DFT results

Compound & System & Functional & Remark & d$_{NN}$ of Ru [Å] \\
\hline
an extra Ru atom in hydrogenated amorphous silicon nitride (SiN:H) with 20% H & charge -1, mean over cells' lowest sites & r²SCAN & this method missed its lab check; the glass is a bond-switching model & 1.64 \\
extra Ru atom in porous organosilicate glass (SiCOH) with two methyl groups to three Si & for q = 0, averaged over cells with only the lowest-energy site of each counted & r²SCAN & this method missed its lab check; the glass is a bond-switching model & 1.54 \\